First-principles data

r2SCAN0 gives Sn8CrSr7F48 [#139] an average volume per atom of 20.1 Å3/atom.
DFT (r2SCAN) predicts that the (111) facet of Nd2Zr2O7 (neodymium zirconate) [#227] has a surface energy per unit area of 1.12 J m-2.